Simulation summary

Compound & Space group & Theory & Electron effective mass [electron masses] \\
\hline
AuInP$_{2}$O$_{6}$ & C2 & PBE+D3(BJ) & 1.16 \\